Computed values

The band of the symmetric Si-Cl stretch of Cl bonded to Si (one mode per cell) at the reacting site after the step O-H* + SiCl4 → O-SiCl3* + HCl on OH-terminated amorphous SiO₂ (4.1 OH nm⁻²) (1.5 nm² cell) was studied in PBEsol (remark: not checked against measurements; one small patch, and a learned potential made the glass; another conformer than in r2SCAN+rVV10; the product may have lower forms; less sure, as it couples to atoms that were held), where its IR intensity per cell with the field normal to the surface equals 32 km/mol.